Task: estimate the r²SCAN+rVV10 result for Ca3Pd2 (space group R-3, No. 148).
Answer: atomic volume 25.4 Å3/atom